Calculated properties

Task: estimate the r2SCAN result for Sc4CoAu (C2/c).
Answer: second-order elastic constant C46 -2.0 GPa

Task: estimate the r2SCAN+rVV10 result for the rubidium telluride Rb2Te2 (Pbam).
Answer: second-order elastic constant C44 12.5 GPa, second-order elastic constant C55 11.1 GPa and second-order elastic constant C66 11.0 GPa

Task: estimate the r2SCAN result for La2Mg4RuAg (Amm2).
Answer: second-order elastic constant C44 20.6 GPa, second-order elastic constant C55 25.9 GPa and second-order elastic constant C66 38.6 GPa

Task: estimate the r2SCAN result for Ag4GaAl3 (C2/m).
Answer: second-order elastic constant C44 3.6 GPa, second-order elastic constant C55 24.7 GPa, second-order elastic constant C66 29.5 GPa, second-order elastic constant C15 13.6 GPa, second-order elastic constant C25 -16.9 GPa and second-order elastic constant C35 9.0 GPa